Calculated properties

When ZnCd2S3 [P3m1, #156] is calculated with Stillinger-Weber (force field), the elastic stiffness coefficient c44 is 34.88 GPa, the Hill-averaged Poisson ratio is 0.269, the isotropic aggregate VP is 5.226 km s⁻¹, the shear sound speed (polycrystalline) is 2.936 km s⁻¹ and the Debye temperature from elastic constants is 342.1 K.

When Al3As2Sb [I-4m2, #119] is calculated with DFT-PBEsol, the volume is 24.9 Å³/atom.

When Al6Ni5Pd [C2/m, #12] (+0.75% biaxial strain in the (010) plane) is calculated with DFT-PBEsol, the DOS near EF (about ±0.4 eV) is 0.409 states/eV per atom, the strain-induced change in total energy is 0.515 meV/atom and the mean in-plane stress σ∥ (positive = tensile) is 1.168 GPa.

When V3MoSe8 [C2/m, #12] (-0.8% biaxial strain in the (001) plane) is calculated with DFT-PBEsol, the net magnetization is 0.27 μ_B/atom.

We ran rigid-ion Morse (force field) on ordered Sn0.75Ge0.25O2 [Cmmm, #65] (remark: without LO-TO splitting) and found that its highest-frequency Γ mode without LO–TO splitting is 890 cm⁻¹.

When Cu2NiCo [Pmm2, #25] (+1% uniaxial strain along [001]) is calculated with DFT-PBEsol, the DOS near EF (about ±0.2 eV) is 1.070 states/eV per atom, the mean Fermi velocity ⟨vF⟩ is 2.451 10⁵ m/s, the spin polarisation in the vicinity of the Fermi level is -63.10 % and the largest single-site spin moment (m_max) is 1.664 Bohr magnetons.

When ordered ZnS0.5Se0.5 [Cm, #8] (-0.5% biaxial strain in the (100) plane) is calculated with DFT-PBEsol, the volume is 20.6 Å³/atom.

When AlGaScN3 [I4mm, #107] is calculated with DFT (LDA) (remark: doubtful), the electron effective mass is 0.26 m₀.